[evGW0] Ba6ClF24In4NO (Pm): computed band-gap energy = 4.69 eV
[GW (G0W0 from HSE06)] Cs2Au2CdBi2 (C2/m), start: HSE06: computed band-gap energy = 2.18 eV